Computed values

## SiC in F-43m, No. 216, (110) antiphase boundary, slid off the ideal structure parallel to the fault plane, biaxially compressed by 2% in that plane, fault repeat distance 30 Å
HSE06 on r²SCAN geometries results
remark: not checked against measurements; a shift away from the gap comes only from the repetition; not converged with the faults' spacing
calculated band gap reduction: 0.645 eV
ΔEv relative to the perfect crystal: 0.688 eV
conduction band minimum relative to that of the pristine bulk: 0.043 eV